## Ta3Ir5 [Cmmm]
r2SCAN results
Ta 5d orbital occupancy per atom: 3.9
normalized first moment of the occupied Ta 5d projected density of states about E_F: -3.50 eV
Ir 5d orbital occupancy per atom: 7.9
normalized first moment of the occupied Ir 5d projected density of states about E_F: -3.68 eV

## La5AgIn4 [#123]
r2SCAN results
saturation magnetization: 0.009 T
spin polarization at the Fermi level: -1 %

## La3Pd2Zn4 [C2/m]
r2SCAN results
remark: metallic, and in good metals electrons carry most of the heat
B/G ratio: 4.37
speed of longitudinal sound waves: 3.44 km s⁻¹
shear-wave speed c_s: 1.44 km s⁻¹
average sound velocity: 1.63 km s⁻¹
Debye temperature θ_D: 171 K
amorphous limit of the lattice thermal conductivity: 0.44 W/mK

## MgAu2In [#10]
r2SCAN results
average Bader charge of Mg: 1.64 e
average Bader charge of Au: -1.11 e
average Bader charge of In: 0.57 e

## LaNiIrGe2 [#119]
r2SCAN results
interband part of Im ε(ω) at a photon energy of 3 eV: 10
interband part of Im ε(ω) at a photon energy of 5 eV: 8.7

## YInMo2O8 [#164]
r2SCAN+U results
elastic shear modulus: 13.7 GPa
tensile modulus: 36.3 GPa
ν: 0.32
crystal density: 3.78 g/cm^3
bulk modulus (K): 30.9 GPa
A_U: 0.89

## TiIrAu [#63]
r2SCAN results
unscreened Drude plasma frequency ħω_p: 3.66 eV
lowest principal unscreened plasma frequency: 2.38 eV
position of the lowest plasmon resonance: 11.88 eV
solar absorptance α_s (opaque): 43 %
T_vis of a 10 nm film: 14 %
energy width ΔE of the hyperbolic window: 0.00 eV

## RuO2F2 [#92]
r2SCAN results
E_form: -1.28 eV per atom

## LiCaSbCl6 [P-31c]
r2SCAN+rVV10 results
E_form: -1.84 eV per atom

## TaNbFe [#107]
r2SCAN results
worst-axis resistivity scaling figure of merit ρ_0 × λ: 18.9 ×10⁻¹⁶ Ω m²
charge-current spin polarization P_j: -15 %

## SrY3Zn4 [#123]
r2SCAN results
reflectance at 450 nm: 50 %
reflectance at 550 nm: 51 %
reflectance at 633 nm: 51 %
reflectance at 650 nm: 51 %

## TaCuGe [#62]
r2SCAN results
Fermi-level density of states g(E_F) in the presence of SOC: 0.06 per eV per atom